DFT results

Task: estimate the PBEsol at r2SCAN's lattice result for the chlorine–hydrogen complex (Cl_C–Hᵢ) in 4H-SiC (polytype 4H, total charge Q = 0, local symmetry Cs).
Answer: bond length r(H–Si) in the defect centre 1.510 Å